Computed values

formula; space group; theory; remark; formation energy [eV/atom]; experiment
AgBiNb₂O₆ (silver bismuth niobium oxide); No. 25; DFT (PBE); doubtful: it includes the strain energy of another functional's geometry; -1.81; -
Pb₂HfTiO₆ (lead hafnium titanium oxide); No. 123; r2SCAN meta-GGA; -; -2.61; -
SiC; No. 8; LAK; doubtful: it includes the strain energy of another functional's geometry; 0.69; SiC (β, cubic, F-43m): formation enthalpy = -65.3 kJ/mol, or -0.338 eV/atom (298 K)
TlPbI₃ (thallium lead iodide); No. 221; PET-OMAD-S (machine-learned potential); -; -0.58; -